Calculations on PdAg (space group Pm-3m) with HSE06 (remark: doubtful: it includes the strain energy of another functional's geometry) yield a formation energy from the elements of -0.09 eV atom⁻¹.

With r²SCAN, we obtain for Mo3WO12 (space group Cm, no. 8) (+2.4% biaxial strain parallel to (001), zero out-of-plane strain) a calculated VBM–CBM gap of 1.90 eV.

Calculations on alpha-strontium metasilicate (+3.6% biaxial strain parallel to (001), zero out-of-plane strain) with PBEsol (remark: doubtful: two programs disagree under PBEsol) yield a strain energy of 17.06 meV/atom.

With TASK, we obtain for Sc3YAl2N6 (space group P-3m1, no. 164) a hole effective mass (harmonic mean over directions) of 0.453 m0.